Simulation summary

At the PBEsol level, the band of the O-H stretch of OH bonded to Hf (one mode per cell) at the reacting site before the step OH* + CF3COOH → O2CCF3* + H2O on hydroxylated m-HfO2(-111) with 2.3 terminal and 2.3 bridging OH groups per nm² (1.3 nm² supercell) (remark: not checked against measurements) shows an absolute IR intensity A per cell (E-field perpendicular to the surface) of 10 km/mol.

At the PBEsol level, the band of the bend of OH bonded to Si (the highest in wavenumber of 3 such; one mode per cell) at the reacting site before the step Hf-O-H* + HfCl4 → Hf-O-HfCl3* + HCl (earlier: HfCl4 binds at O-H and loses Cl as HCl, then H2O replaces the grafted group's Cl with OH, releasing HCl (three times)) on OH-terminated α-cristobalite SiO2(101) with 4.9 single Si-OH groups per nm² (1.6 nm² supercell) (remark: not checked against measurements; rough, from few k-points) shows a sum of the two in-plane components of the infrared intensity per cell of 46 km/mol.

According to PBEsol, the band of the C-C stretch of CH bonded to two C and Hf (mixed with the bend of CH bonded to two C and Hf; the 2nd highest in wavenumber of 3 such; 6 modes per cell) at the reacting site after the step N-H* + Hf(MeCp)2Me(OMe) → N-Hf(MeCp)2(OMe)* + CH4 on β-Si3N4(0001) with 6.0 NH2 and 6.0 NH per nm² (1.5 nm² cell) (remark: not checked against measurements; the product may have lower forms) has an absolute IR intensity A per cell (E-field perpendicular to the surface) of 6.0 km/mol.

According to rev-vdW-DF2, the band of the symmetric Si-H stretch of SiH3 bonded to Ge (one mode per cell) at the reacting site after the step Si2H6(g) → SiH3* + SiH3* (at the two atoms of one dimer (bare Si and bare Ge)) on otherwise H-covered Si(001)-2×1 (2.4 nm² cell) (remark: not checked against measurements; the product may have lower forms) has an absolute IR intensity A per cell (E-field perpendicular to the surface) of 20 km/mol.

According to r2SCAN+rVV10, the band of the antisymmetric deformation of CH3 bonded to Si (6 modes per cell) at the reacting site after the step Ge-H* + SiMe3(NMe2) → Ge-SiMe3* + HNMe2 on H-terminated Ge(100)-(2×1) (one H per dimer atom) (1.3 nm² supercell) (remark: not checked against measurements; this method's intensities are noisy on Si and Ge, and weak ones by twofold or more; the product may have lower forms) has an absolute IR intensity A per cell (E-field perpendicular to the surface) of 6.8 km/mol.

At the PBEsol level, the band of the Al-O stretch of OH bonded to two Al (the lower in wavenumber of 2 such; 2 modes per cell) at the reacting site after the step O-H* + MoOCl4 → O-MoOCl3* + HCl on hydroxylated (0001) surface of α-Al2O3 at a bridging OH coverage of 15.3 nm⁻² (1.4 nm² supercell) (remark: not checked against measurements; the product may have lower forms; less sure, as it couples to atoms that were held) shows an absolute IR intensity A per cell (E-field perpendicular to the surface) of 3.7 km/mol.